Formula; Space group; Functional; Result
Rb3TmF6; Fm-3m; DFT-r2SCAN; cell volume per atom 21.3 A^3/atom
Hf2TaB6; P6/mmm; DFT-PBE; formation energy from the elements -0.90 eV atom⁻¹
Sb2O3; Cmcm; DFT-PBE; net magnetization 0.00 μ_B/atom
K2TeI6; P21/c; r²SCAN+rVV10; "density 4.34 g/cm3; energy relative to competing phases -34 meV per atom; E_coh 2.31 eV atom⁻¹"
CsBa2CaF7; P4/mbm; DFT-r2SCAN; net magnetization 0.00 μ_B/atom
LiMnO(PO4); P-1; r²SCAN+U; "density 3.61 g/cm3; energy relative to competing phases 18 meV per atom"
UHfTa2C4; P63/mmc; DFT-PBE; "site magnetic moment (max.) 0.56 μB; spontaneous magnetization 0.09 T; magnitude of the spin polarization at the Fermi level 37 %; min(E_non-FM) − E_FM 3 meV per magnetic atom"
Ru2B; P63/mmc; DFT-r2SCAN; "density 10.45 g/cm3; energy relative to competing phases 60 meV per atom; E_coh 6.44 eV atom⁻¹; DOS(E_F) 0.46 per eV per atom"
TaFeP; Pnma; DFT-r2SCAN; energy released upon reaction with solid S 1.25 eV atom⁻¹
CrRh; P63/mmc; DFT-r2SCAN; cell volume per atom 13.7 A^3/atom
TlY2F7; C2/m; DFT-PBE; net magnetization 0.00 μ_B/atom
HfTaIr4B4; P1; DFT-r2SCAN; cell volume per atom 11.7 A^3/atom
Li9Mn2N8; Pmm2; DFT-PBE; "density 2.31 g/cm3; energy relative to competing phases 111 meV per atom; E_coh 3.79 eV atom⁻¹; DOS(E_F) 0.35 per eV per atom"
La8Ru3I4; R-3m; DFT-PBEsol; theoretical E_g 0.00 eV
SrScO3; Pnma; DFT-PBE; formation energy from the elements -2.78 eV atom⁻¹
CsCrF3; I4/mcm; DFT-r2SCAN; "site magnetic moment (max.) 3.05 μB; spontaneous magnetization 0.00 T; min(E_non-FM) − E_FM -10 meV per magnetic atom"